Relaxed structures from a DFT study of S at the coincidence interface of Ru(0001) with O-terminated α-quartz SiO2(0001)

They can include metastable forms and reference structures, such as a clean host or a free molecule. Learned potentials proposed many of the starting structures, and made any amorphous part.

A periodic cell (O48Ru90SSi20), relaxed in r2SCAN with the first 25 atoms held:
159
Lattice="9.4652 2.342 0 -6.7608 7.0261 0 0.3336 -0.0335 25.4261" pbc="T T T"
Si 2.09 1.326 21.896
Si 6.592 3.058 21.914
Si 3.557 6.033 21.892
Si -1.089 5.077 21.99
O 6.552 4.449 22.728
O 3.452 4.636 22.679
O 1.813 2.608 22.83
O -4.709 7.048 22.891
O 6.249 1.89 23.028
O -1.665 6.231 23.013
O 3.222 7.204 22.991
O -0.812 3.856 23.058
Ru -3.401 7.061 24.588
Ru -0.599 7.055 24.646
Ru 7.449 2.318 24.739
Ru -0.624 2.4 24.715
Ru 2.076 2.408 24.726
Ru 4.856 2.367 24.683
Ru -1.95 4.682 24.677
Ru 0.694 4.678 24.705
Ru 3.458 4.68 24.659
Ru 6.185 4.686 24.655
Ru 2.101 7.044 24.679
Ru -5.979 7.071 24.673
Ru 4.692 7.06 24.674
Ru 1.763 0.832 1.287
Ru -2.317 3.175 1.303
Ru 0.404 3.172 1.322
Ru 3.115 3.177 1.303
Ru 5.807 3.199 1.317
Ru 8.524 3.173 1.297
Ru -3.66 5.535 1.265
Ru -0.961 5.538 1.287
Ru 1.753 5.515 1.277
Ru 4.463 5.522 1.28
Ru -2.3 7.856 1.28
Ru 0.4 7.861 1.329
Ru 3.088 7.868 1.31
Ru -0.949 2.396 3.445
Ru 1.764 2.398 3.446
Ru 4.453 2.398 3.428
Ru 7.169 2.407 3.449
Ru -2.315 4.745 3.42
Ru 0.41 4.745 3.423
Ru 3.107 4.741 3.44
Ru 5.8 4.749 3.432
Ru -6.356 7.09 3.437
Ru -3.649 7.085 3.427
Ru -0.953 7.084 3.434
Ru 1.755 7.072 3.433
Ru 4.461 7.079 3.424
Ru 1.764 0.831 5.581
Ru -2.302 3.178 5.566
Ru 0.41 3.178 5.583
Ru 3.112 3.179 5.576
Ru 5.809 3.174 5.588
Ru 8.52 3.174 5.577
Ru -3.654 5.519 5.567
Ru -0.95 5.523 5.567
Ru 1.76 5.513 5.586
Ru 4.459 5.521 5.576
Ru -2.299 7.863 5.58
Ru 0.403 7.856 5.569
Ru 3.108 7.854 5.588
Ru -0.949 2.387 7.694
Ru 1.766 2.389 7.719
Ru 4.465 2.385 7.718
Ru 7.171 2.393 7.71
Ru -2.29 4.735 7.708
Ru 0.4 4.742 7.696
Ru 3.114 4.738 7.73
Ru 5.81 4.731 7.707
Ru -6.352 7.077 7.697
Ru -3.629 7.071 7.712
Ru -0.961 7.086 7.719
Ru 1.755 7.07 7.712
Ru 4.47 7.069 7.71
Ru 1.803 0.793 9.835
Ru -2.293 3.164 9.815
Ru 0.402 3.172 9.801
Ru 3.145 3.201 9.837
Ru 8.518 3.179 9.821
Ru -0.955 5.538 9.845
Ru 1.782 5.498 9.846
Ru 0.386 7.84 9.846
Ru 3.109 7.828 9.809
Ru 5.822 3.155 9.856
Ru -3.643 5.525 9.858
Ru 4.445 5.487 9.867
Ru -2.303 7.852 9.915
S 1.496 2.062 11.763
Ru 0.411 4.73 11.838
Ru -6.428 6.998 11.83
Ru -0.936 2.397 11.888
Ru 7.226 2.41 11.883
Ru 4.512 2.526 11.923
Ru -2.289 4.66 11.862
Ru 5.866 4.784 11.887
Ru 1.739 7.083 11.851
Ru 4.411 7.086 11.862
Ru -0.848 6.989 12.015
Ru -3.679 6.897 12.059
Ru 3.069 4.761 12.178
O -2.236 8.039 13.388
O -3.06 3.664 13.55
O 8.845 2.133 13.601
O 1.527 4.626 13.6
O 3.892 3.406 13.684
O -4.567 5.767 13.71
O 0.419 6.967 13.669
O -0.894 2.358 13.863
Si -0.389 1.042 14.631
Si 4.437 2.178 14.606
Si -3.75 4.678 14.616
Si 1.011 5.796 14.631
O 1.152 1.277 15.075
O 5.881 2.615 15.152
O -2.613 5.41 15.499
O 2.217 6.437 15.478
O -0.027 5.112 15.646
O 4.793 6.143 15.605
O 3.568 1.642 15.841
O 8.325 2.968 16.002
Si 2.062 1.371 16.394
Si 6.834 2.593 16.459
Si -1.395 4.99 16.48
Si 3.436 6.076 16.466
O -1.575 3.488 17.037
O 3.24 4.593 17.067
O -0.013 8.139 17.082
O -4.768 7.032 17.24
O 1.641 2.577 17.387
O 6.422 3.69 17.574
O -1.377 5.997 17.741
O 3.478 7.104 17.695
Si -2.255 2.612 18.218
Si 2.362 3.795 18.168
Si -0.747 7.37 18.296
Si -5.47 6.122 18.377
O 4.818 1.226 18.897
O 1.238 4.737 18.853
O 6.096 5.832 18.976
O 2.674 9.139 19.016
O -1.124 2.136 19.271
O 3.309 3.286 19.359
O 0.353 7.104 19.446
O -4.35 5.836 19.515
Si 4.301 2.229 20.046
Si 1.152 5.839 20.041
Si -0.424 0.921 20.079
Si -3.571 4.57 20.156
O 2.621 6.211 20.575
O 0.961 1.381 20.745
O 5.527 3.032 20.704
O -2.119 4.935 20.765
O 3.538 1.376 21.18
O 8.044 2.749 21.245
O 0.355 5.342 21.35
O 5.05 6.311 21.369

A periodic cell (O48Ru91SSi20), relaxed in r2SCAN with the first 25 atoms held:
160
Lattice="9.4652 2.342 0 -6.7608 7.0261 0 0.3336 -0.0335 25.4261" pbc="T T T"
Si 2.09 1.326 21.896
Si 6.592 3.058 21.914
Si 3.557 6.033 21.892
Si -1.089 5.077 21.99
O 6.552 4.449 22.728
O 3.452 4.636 22.679
O 1.813 2.608 22.83
O -4.709 7.048 22.891
O 6.249 1.89 23.028
O -1.665 6.231 23.013
O 3.222 7.204 22.991
O -0.812 3.856 23.058
Ru -3.401 7.061 24.588
Ru -0.599 7.055 24.646
Ru 7.449 2.318 24.739
Ru -0.624 2.4 24.715
Ru 2.076 2.408 24.726
Ru 4.856 2.367 24.683
Ru -1.95 4.682 24.677
Ru 0.694 4.678 24.705
Ru 3.458 4.68 24.659
Ru 6.185 4.686 24.655
Ru 2.101 7.044 24.679
Ru -5.979 7.071 24.673
Ru 4.692 7.06 24.674
Ru 1.764 0.846 1.286
Ru -2.319 3.19 1.299
Ru 0.403 3.189 1.321
Ru 3.118 3.193 1.302
Ru 5.808 3.216 1.307
Ru 8.522 3.189 1.294
Ru -3.66 5.55 1.261
Ru 1.752 5.532 1.276
Ru 4.463 5.537 1.276
Ru -0.96 5.554 1.283
Ru -2.299 7.872 1.274
Ru 0.4 7.877 1.324
Ru 3.087 7.885 1.306
Ru 0.404 0.1 3.432
Ru -0.954 2.433 3.437
Ru 1.767 2.433 3.424
Ru 4.458 2.433 3.432
Ru 7.168 2.443 3.445
Ru -2.316 4.78 3.411
Ru 0.409 4.783 3.416
Ru 3.109 4.778 3.427
Ru 5.8 4.785 3.438
Ru -3.647 7.119 3.415
Ru -0.953 7.122 3.427
Ru 1.754 7.112 3.426
Ru 4.463 7.118 3.419
Ru 1.766 0.893 5.566
Ru -2.302 3.24 5.563
Ru 0.41 3.237 5.558
Ru 3.112 3.237 5.562
Ru 5.814 3.237 5.575
Ru 8.524 3.235 5.565
Ru -3.651 5.581 5.564
Ru -0.949 5.577 5.554
Ru 1.757 5.577 5.563
Ru 4.462 5.585 5.567
Ru -2.299 7.916 5.566
Ru 0.404 7.917 5.564
Ru 3.112 7.92 5.568
Ru 0.422 0.137 7.703
Ru -0.942 2.478 7.671
Ru 1.767 2.473 7.693
Ru 4.474 2.477 7.702
Ru 7.166 2.473 7.687
Ru -2.289 4.821 7.705
Ru 0.397 4.817 7.689
Ru 3.119 4.82 7.682
Ru 5.812 4.815 7.702
Ru -3.635 7.155 7.706
Ru -0.948 7.158 7.69
Ru 1.753 7.164 7.695
Ru 4.465 7.154 7.7
Ru 1.804 0.921 9.824
Ru 0.414 3.247 9.802
Ru -2.293 3.264 9.814
Ru 3.126 3.279 9.83
Ru 5.823 3.253 9.842
Ru 8.522 3.28 9.8
Ru -3.654 5.605 9.833
Ru 1.764 5.608 9.803
Ru 4.448 5.603 9.848
Ru 0.386 7.94 9.826
Ru 3.111 7.941 9.805
Ru -0.948 5.636 9.858
Ru -2.268 7.957 9.865
Ru 0.401 0.14 11.79
Ru -0.907 2.5 11.842
Ru 0.462 4.778 11.803
Ru 1.701 7.162 11.838
Ru 1.8 2.474 11.863
Ru 4.347 2.477 11.943
Ru 7.34 2.452 11.913
Ru -2.323 4.791 11.862
Ru 3.009 4.855 11.896
Ru 5.817 5.033 11.914
Ru -3.565 7.141 11.88
Ru 4.416 7.241 11.892
Ru -0.934 7.093 12.136
S 5.874 3.362 13.327
O 8.844 2.234 13.507
O -3.042 3.789 13.587
O 1.57 4.616 13.589
O 3.178 2.306 13.691
O 0.49 6.977 13.652
O -2.31 7.096 13.73
O -0.872 2.48 13.781
O -5.008 5.422 13.866
Si -0.624 1.118 14.597
Si 0.896 5.704 14.616
Si 4.006 1.325 14.705
Si -4.022 4.469 14.715
O 0.747 1.362 15.37
O 5.221 2.111 15.45
O -0.356 5.045 15.396
O 7.729 2.982 15.642
O 4.575 5.716 15.564
O 1.989 6.252 15.664
O -2.995 5.123 15.782
O 3.168 0.829 15.972
Si 6.457 2.435 16.433
Si -1.559 4.825 16.458
Si 3.253 5.692 16.497
Si 1.7 0.98 16.589
O 2.926 4.172 16.938
O -1.569 3.316 17.063
O -5.483 6.581 17.165
O 0.033 8.068 17.163
O 6.191 3.605 17.523
O -1.363 5.862 17.68
O 1.623 2.091 17.758
O 3.408 6.545 17.865
Si 7.207 4.696 18.183
Si 2.285 3.475 18.25
Si -0.727 7.203 18.293
Si 3.819 7.992 18.457
O -1.071 1.639 19.017
O 1.201 4.433 18.985
O -1.907 8.065 18.964
O 6.27 5.537 19.175
O 3.428 3.208 19.337
O -4.25 5.572 19.279
O 0.394 6.879 19.393
O 2.685 8.633 19.404
Si 4.359 2.121 20.049
Si -0.381 0.669 20.111
Si -3.499 4.431 20.145
Si 1.176 5.65 20.058
O 2.644 6.067 20.559
O 0.981 1.301 20.712
O 5.588 2.946 20.672
O -2.087 4.934 20.748
O 3.554 1.352 21.213
O 8.079 2.76 21.346
O 0.384 5.314 21.418
O 5.052 6.355 21.387

A periodic cell (O48Ru90SSi20), relaxed in r2SCAN with the first 25 atoms held:
159
Lattice="9.4652 2.342 0 -6.7608 7.0261 0 0.3336 -0.0335 25.4261" pbc="T T T"
Si 2.09 1.326 21.896
Si 6.592 3.058 21.914
Si 3.557 6.033 21.892
Si -1.089 5.077 21.99
O 6.552 4.449 22.728
O 3.452 4.636 22.679
O 1.813 2.608 22.83
O -4.709 7.048 22.891
O 6.249 1.89 23.028
O -1.665 6.231 23.013
O 3.222 7.204 22.991
O -0.812 3.856 23.058
Ru -3.401 7.061 24.588
Ru -0.599 7.055 24.646
Ru 7.449 2.318 24.739
Ru -0.624 2.4 24.715
Ru 2.076 2.408 24.726
Ru 4.856 2.367 24.683
Ru -1.95 4.682 24.677
Ru 0.694 4.678 24.705
Ru 3.458 4.68 24.659
Ru 6.185 4.686 24.655
Ru 2.101 7.044 24.679
Ru -5.979 7.071 24.673
Ru 4.692 7.06 24.674
Ru 1.761 0.836 1.287
Ru -2.322 3.182 1.302
Ru 0.399 3.18 1.323
Ru 3.114 3.183 1.304
Ru 5.804 3.205 1.317
Ru 8.52 3.179 1.297
Ru -3.664 5.544 1.262
Ru -0.964 5.545 1.286
Ru 1.75 5.522 1.279
Ru 4.458 5.529 1.28
Ru -2.305 7.861 1.276
Ru 0.397 7.867 1.328
Ru 3.084 7.875 1.309
Ru -0.962 2.412 3.443
Ru 1.759 2.412 3.43
Ru 4.449 2.41 3.432
Ru 7.161 2.42 3.445
Ru -2.32 4.76 3.416
Ru 0.4 4.762 3.427
Ru 3.1 4.755 3.437
Ru 5.792 4.763 3.432
Ru -6.363 7.105 3.437
Ru -3.656 7.098 3.439
Ru -0.961 7.1 3.431
Ru 1.745 7.089 3.435
Ru 4.455 7.096 3.423
Ru 1.752 0.858 5.577
Ru -2.313 3.2 5.564
Ru 0.391 3.204 5.568
Ru 3.107 3.2 5.574
Ru 5.797 3.202 5.585
Ru 8.505 3.198 5.563
Ru -3.664 5.543 5.568
Ru -0.961 5.547 5.577
Ru 1.746 5.539 5.575
Ru 4.448 5.544 5.569
Ru -2.311 7.885 5.576
Ru 0.39 7.877 5.572
Ru 3.097 7.881 5.581
Ru 0.387 0.082 7.686
Ru -0.966 2.426 7.701
Ru 1.748 2.44 7.683
Ru 4.451 2.418 7.731
Ru 7.146 2.426 7.705
Ru -2.296 4.764 7.697
Ru 0.378 4.775 7.711
Ru 3.112 4.76 7.719
Ru 5.796 4.762 7.715
Ru -3.655 7.111 7.721
Ru -0.975 7.113 7.724
Ru 1.743 7.118 7.713
Ru 4.441 7.099 7.693
Ru 1.732 0.891 9.79
Ru -2.312 3.21 9.832
Ru 0.384 3.198 9.813
Ru 8.5 3.22 9.813
Ru -3.656 5.51 9.814
Ru 1.77 5.547 9.823
Ru 3.115 7.883 9.818
Ru 3.123 3.216 9.867
Ru 5.794 3.193 9.884
Ru 4.441 5.544 9.857
Ru -0.975 5.586 9.88
Ru -2.303 7.888 9.92
Ru 0.369 7.884 9.855
S -3.964 7.009 11.646
Ru 0.328 0.076 11.827
Ru 0.442 4.733 11.806
Ru 1.714 7.125 11.839
Ru -0.927 2.457 11.872
Ru 1.718 2.474 11.869
Ru 7.263 2.454 11.89
Ru -2.286 4.66 11.923
Ru 3.054 4.769 11.933
Ru 5.812 4.833 11.905
Ru 4.423 7.149 11.911
Ru 4.479 2.584 11.991
Ru -0.788 7.089 12.045
O -1.98 8.11 13.405
O 8.795 2.218 13.577
O -3.02 3.512 13.595
O 1.528 4.512 13.56
O 0.576 6.93 13.662
O -0.687 2.446 13.837
O 3.877 3.328 13.801
O 4.526 7.587 13.866
Si -0.302 1.089 14.617
Si 1.079 5.694 14.608
Si 4.554 2.141 14.671
Si -3.825 4.428 14.687
O 1.268 1.204 15.022
O 5.959 2.677 15.227
O -2.685 5.32 15.437
O 2.317 6.224 15.479
O -0.065 5.121 15.575
O 4.931 5.864 15.824
O 3.679 1.521 15.876
O 8.412 3.056 16.002
Si 2.148 1.277 16.375
Si -1.43 5.005 16.416
Si 6.941 2.631 16.5
Si 3.491 5.926 16.543
O -1.547 3.527 17.057
O 0.098 8.168 17.104
O 3.257 4.483 17.198
O -4.751 6.935 17.204
O 1.669 2.468 17.372
O 6.519 3.687 17.641
O -1.4 6.068 17.629
O 3.453 7.047 17.697
Si -2.205 2.649 18.244
Si 2.325 3.676 18.226
Si -0.707 7.376 18.26
Si -5.488 6.076 18.358
O 4.874 1.225 18.909
O 1.194 4.625 18.893
O 6.117 5.836 18.996
O 2.672 9.148 18.982
O -1.065 2.188 19.298
O 3.234 3.173 19.443
O 0.371 7.03 19.407
O -4.381 5.819 19.518
Si 1.154 5.778 20.037
Si -0.413 0.922 20.064
Si 4.31 2.175 20.078
Si -3.573 4.576 20.165
O 2.627 6.165 20.563
O 0.974 1.356 20.742
O 5.504 3.032 20.728
O -2.12 4.955 20.765
O 3.562 1.312 21.217
O 8.034 2.752 21.219
O 0.362 5.343 21.371
O 5.054 6.318 21.385

A periodic cell (O48Ru90SSi20), relaxed in r2SCAN with the first 25 atoms held:
159
Lattice="9.4652 2.342 0 -6.7608 7.0261 0 0.3336 -0.0335 25.4261" pbc="T T T"
Si 2.09 1.326 21.896
Si 6.592 3.058 21.914
Si 3.557 6.033 21.892
Si -1.089 5.077 21.99
O 6.552 4.449 22.728
O 3.452 4.636 22.679
O 1.813 2.608 22.83
O -4.709 7.048 22.891
O 6.249 1.89 23.028
O -1.665 6.231 23.013
O 3.222 7.204 22.991
O -0.812 3.856 23.058
Ru -3.401 7.061 24.588
Ru -0.599 7.055 24.646
Ru 7.449 2.318 24.739
Ru -0.624 2.4 24.715
Ru 2.076 2.408 24.726
Ru 4.856 2.367 24.683
Ru -1.95 4.682 24.677
Ru 0.694 4.678 24.705
Ru 3.458 4.68 24.659
Ru 6.185 4.686 24.655
Ru 2.101 7.044 24.679
Ru -5.979 7.071 24.673
Ru 4.692 7.06 24.674
Ru 1.758 0.831 1.289
Ru -2.324 3.176 1.301
Ru 0.395 3.174 1.325
Ru 3.11 3.178 1.306
Ru 5.801 3.199 1.314
Ru 8.515 3.174 1.296
Ru -3.667 5.537 1.264
Ru -0.968 5.54 1.286
Ru 1.747 5.517 1.28
Ru 4.456 5.524 1.279
Ru -2.306 7.857 1.278
Ru 0.393 7.863 1.325
Ru 3.08 7.871 1.311
Ru -0.971 2.398 3.445
Ru 1.75 2.398 3.431
Ru 4.441 2.398 3.43
Ru -2.329 4.745 3.422
Ru 0.393 4.75 3.424
Ru 3.093 4.745 3.435
Ru 5.787 4.751 3.43
Ru -6.372 7.092 3.434
Ru -3.663 7.085 3.431
Ru -0.967 7.089 3.43
Ru 1.739 7.078 3.43
Ru 4.447 7.083 3.426
Ru 7.152 2.408 3.46
Ru 1.743 0.833 5.574
Ru -2.325 3.181 5.577
Ru 0.383 3.18 5.568
Ru 3.088 3.181 5.569
Ru 5.785 3.179 5.588
Ru 8.496 3.175 5.572
Ru -3.68 5.527 5.569
Ru -0.974 5.523 5.568
Ru 1.735 5.519 5.572
Ru 4.437 5.53 5.57
Ru -2.322 7.861 5.58
Ru 0.38 7.862 5.569
Ru 3.086 7.864 5.593
Ru 0.39 0.062 7.701
Ru -0.983 2.4 7.691
Ru 1.73 2.392 7.706
Ru 4.425 2.387 7.715
Ru 7.13 2.396 7.725
Ru -2.324 4.738 7.708
Ru 0.363 4.741 7.701
Ru 3.088 4.741 7.713
Ru 5.779 4.742 7.697
Ru -3.668 7.09 7.731
Ru -0.994 7.088 7.7
Ru 1.729 7.09 7.7
Ru 4.431 7.081 7.719
Ru -2.33 3.173 9.827
Ru 0.351 3.155 9.808
Ru 3.095 3.196 9.845
Ru 8.486 3.18 9.815
Ru 1.73 5.511 9.809
Ru -0.995 5.55 9.848
Ru 0.346 7.827 9.812
Ru 3.066 7.863 9.822
Ru 1.758 0.828 9.859
Ru 5.75 3.163 9.864
Ru -3.685 5.54 9.856
Ru 4.412 5.52 9.857
Ru -2.329 7.851 9.922
Ru 1.719 2.421 11.842
S 6.975 2.819 11.805
Ru 0.377 4.68 11.804
Ru 1.685 7.068 11.839
Ru -0.941 2.4 11.895
Ru -2.302 4.68 11.868
Ru 2.97 4.771 11.903
Ru 5.766 4.861 11.919
Ru -6.388 7.038 11.855
Ru 4.408 7.127 11.862
Ru 4.331 2.524 11.972
Ru -0.867 6.998 12.041
Ru -3.793 6.988 12.059
O -2.224 7.927 13.392
O -3.027 3.618 13.571
O 1.506 4.557 13.557
O 0.505 6.975 13.638
O -4.486 5.737 13.694
O 2.58 9.15 13.699
O 3.857 3.246 13.838
O -0.805 2.32 13.854
Si -3.688 4.661 14.629
Si 1.073 5.759 14.586
Si -0.192 1.071 14.665
Si 4.517 2.035 14.667
O 6.003 2.463 15.115
O 1.293 1.487 15.157
O 2.317 6.373 15.392
O -2.534 5.41 15.468
O 0.038 5.156 15.654
O 4.875 6.162 15.664
O 3.727 1.497 15.963
O 8.443 2.957 15.982
Si 6.947 2.579 16.426
Si 2.189 1.36 16.482
Si -1.332 5.029 16.481
Si 3.48 6.052 16.456
O -1.494 3.535 17.062
O 3.279 4.576 17.072
O -4.79 6.975 17.215
O 0.108 8.175 17.159
O 1.783 2.517 17.532
O 6.482 3.732 17.466
O -1.356 6.061 17.717
O 3.438 7.077 17.691
Si -2.217 2.623 18.188
Si 2.419 3.827 18.22
Si -0.729 7.421 18.311
Si -5.487 6.088 18.372
O 1.26 4.775 18.84
O 4.814 1.286 18.869
O 6.12 5.817 18.959
O 2.674 9.115 19.03
O -1.116 2.113 19.258
O 3.354 3.394 19.449
O -4.353 5.807 19.499
O 0.306 7.114 19.511
Si -0.419 0.91 20.082
Si 4.306 2.254 20.055
Si -3.565 4.549 20.143
Si 1.144 5.852 20.052
O 2.609 6.236 20.588
O 0.966 1.377 20.743
O 5.552 3.027 20.7
O -2.121 4.93 20.767
O 3.538 1.38 21.171
O 8.053 2.755 21.26
O 0.361 5.314 21.354
O 5.049 6.29 21.353

A periodic cell (O48Ru90SSi20), relaxed in r2SCAN with the first 25 atoms held:
159
Lattice="9.4652 2.342 0 -6.7608 7.0261 0 0.3336 -0.0335 25.4261" pbc="T T T"
Si 2.09 1.326 21.896
Si 6.592 3.058 21.914
Si 3.557 6.033 21.892
Si -1.089 5.077 21.99
O 6.552 4.449 22.728
O 3.452 4.636 22.679
O 1.813 2.608 22.83
O -4.709 7.048 22.891
O 6.249 1.89 23.028
O -1.665 6.231 23.013
O 3.222 7.204 22.991
O -0.812 3.856 23.058
Ru -3.401 7.061 24.588
Ru -0.599 7.055 24.646
Ru 7.449 2.318 24.739
Ru -0.624 2.4 24.715
Ru 2.076 2.408 24.726
Ru 4.856 2.367 24.683
Ru -1.95 4.682 24.677
Ru 0.694 4.678 24.705
Ru 3.458 4.68 24.659
Ru 6.185 4.686 24.655
Ru 2.101 7.044 24.679
Ru -5.979 7.071 24.673
Ru 4.692 7.06 24.674
Ru 1.765 0.837 1.289
Ru -2.317 3.184 1.301
Ru 0.403 3.18 1.325
Ru 3.117 3.183 1.305
Ru 5.808 3.206 1.316
Ru 8.524 3.179 1.297
Ru -3.659 5.542 1.263
Ru -0.961 5.544 1.283
Ru 1.754 5.522 1.279
Ru 4.465 5.53 1.28
Ru -2.299 7.862 1.281
Ru 0.402 7.867 1.329
Ru 3.089 7.876 1.312
Ru -0.953 2.414 3.446
Ru 1.766 2.412 3.436
Ru 4.458 2.411 3.435
Ru 7.172 2.422 3.447
Ru -2.309 4.76 3.436
Ru 0.411 4.76 3.426
Ru 3.112 4.757 3.438
Ru 5.802 4.767 3.431
Ru -6.354 7.107 3.437
Ru -3.645 7.097 3.428
Ru -0.952 7.099 3.431
Ru 1.757 7.089 3.433
Ru 4.466 7.094 3.425
Ru 1.77 0.858 5.576
Ru -2.298 3.204 5.574
Ru 0.411 3.201 5.584
Ru 3.121 3.203 5.574
Ru 5.812 3.2 5.582
Ru 8.525 3.199 5.567
Ru -3.648 5.545 5.572
Ru -0.944 5.545 5.574
Ru 1.766 5.539 5.573
Ru 4.47 5.549 5.585
Ru -2.297 7.885 5.583
Ru 0.407 7.884 5.568
Ru 3.115 7.884 5.581
Ru 0.429 0.096 7.699
Ru -0.938 2.431 7.698
Ru 1.769 2.421 7.71
Ru 4.479 2.411 7.739
Ru 7.171 2.427 7.715
Ru -2.292 4.765 7.725
Ru 0.414 4.762 7.695
Ru 3.136 4.768 7.722
Ru 5.819 4.759 7.71
Ru -3.628 7.11 7.712
Ru -0.945 7.127 7.71
Ru 1.761 7.114 7.701
Ru 4.471 7.1 7.709
Ru -2.301 3.189 9.85
Ru 0.419 3.179 9.828
Ru 3.15 3.212 9.848
Ru 8.53 3.224 9.814
Ru 1.794 5.547 9.81
Ru -3.669 5.568 9.835
Ru -0.93 5.586 9.835
Ru 0.401 7.882 9.846
Ru 3.117 7.894 9.795
Ru 1.818 0.853 9.859
Ru 5.835 3.192 9.873
Ru 4.482 5.541 9.867
Ru -2.301 7.87 9.939
Ru 0.377 0.085 11.815
S -1.836 4.649 11.761
Ru 0.523 4.74 11.819
Ru 1.774 7.111 11.835
Ru -0.898 2.412 11.906
Ru 1.796 2.401 11.863
Ru 7.275 2.431 11.887
Ru 3.06 4.763 11.906
Ru 4.394 7.128 11.866
Ru 4.472 2.55 11.954
Ru 5.764 4.781 11.969
Ru -0.77 7.114 12.03
Ru -3.729 6.997 12.071
O -2.21 7.842 13.384
O 8.88 2.195 13.573
O 1.616 4.562 13.566
O -4.337 5.469 13.622
O 0.545 6.932 13.682
O 3.73 3.109 13.79
O 5.989 5.301 13.829
O -0.798 2.441 13.88
Si -0.347 1.086 14.623
Si 4.443 1.949 14.644
Si -3.648 4.352 14.625
Si 1.177 5.748 14.612
O 1.205 1.242 15.07
O 5.882 2.457 15.147
O -2.298 5.067 15.172
O 2.45 6.388 15.361
O 0.223 5.094 15.734
O 3.635 1.351 15.899
O 8.327 2.999 15.962
O 4.971 6.327 15.952
Si 2.095 1.243 16.415
Si 6.85 2.586 16.439
Si -1.24 4.908 16.387
Si 3.503 6.061 16.54
O -1.427 3.465 17.082
O 3.269 4.549 17.053
O 0.072 8.168 17.139
O -4.877 6.905 17.227
O 1.736 2.48 17.393
O 6.428 3.73 17.506
O -1.423 6.035 17.536
O 3.31 7.026 17.812
Si -2.229 2.615 18.203
Si 2.408 3.735 18.157
Si -0.753 7.326 18.239
Si -5.556 6.051 18.417
O 4.817 1.16 18.892
O 1.265 4.644 18.859
O 6.123 5.855 18.943
O 2.625 9.118 19.061
O -1.159 2.111 19.306
O 3.365 3.264 19.353
O 0.306 6.979 19.403
O -4.397 5.808 19.528
Si 4.327 2.182 20.037
Si 1.155 5.768 20.026
Si -0.433 0.917 20.111
Si -3.573 4.56 20.147
O 2.604 6.193 20.583
O 0.969 1.384 20.74
O 5.562 2.986 20.681
O -2.13 4.946 20.77
O 3.544 1.365 21.186
O 8.067 2.752 21.304
O 0.36 5.296 21.348
O 5.05 6.278 21.354
